DFT results

* H2Sn2SOI2 (space group #8): r2SCAN mean high-frequency relative permittivity 5.713, n_avg (long-wavelength limit, mean over directions) 2.390